Computed values

Crystal; Functional; Remark; log₁₀ of the forward rate constant kf (s⁻¹) at 200 °C; log₁₀ of the forward rate constant kf (s⁻¹) at 300 °C; log₁₀ of the forward rate constant kf (s⁻¹) at 400 °C; log10 kb (s⁻¹ per site, unit coverages) at 300 °C; log10 γ at 300 °C, γ = reaction probability per gas-surface collision
elementary step HCOOH* + * → HCO* + OH* on Ru(10-15); harmonic transition-state theory on RPBE//rev-vdW-DF2; -; 9.1; 9.9; 10.4; 2.5; -3.0
SiH2F2* dissociation to SiH2F* + F* at the (110) surface of molybdenum; harmonic transition-state theory on optB88-vdW//rev-vdW-DF2; "the same calculation in rev-vdW-DF2 missed its lab check on barriers; it probably has a faster way to split"; 7.5; 8.4; 9.1; 7.5; 0.0